Calculated properties

LDA gives Mg3Zn5S8 (Pm) (-2% biaxial strain in the (100) plane) a calculated band-gap energy of 2.34 eV.